low-density amorphous InGaZnO4 (5.53 g/cm³), O atom (bonded to 2 In and 1 Ga; 3.15 Å from the defect) at interstitial H (charge -1; as H on metal; nearest metals In at 1.9 Å, In at 2.3 Å, Ga at 3.2 Å, In at 3.2 Å and In at 3.3 Å) | r2SCAN (remark: not checked against measurements; a learned potential made the glass; usually not the lowest form at this charge; without the cell's charged background, about 0.2 eV higher per unit of positive charge; with the core hole its sign may differ) | O 1s binding energy shift without final-state effects, relative to the O average in the defect-free film -0.50 eV | O 1s binding energy shift in the initial-state approximation, relative to the same atom without the defect -0.18 eV